Calculated properties

LaAlH6 in R-3m was studied in r2SCAN, where its bulk modulus equals 69 GPa.
Within r2SCAN, InPS₄ in I-4 is found to have a bulk modulus of 22 GPa.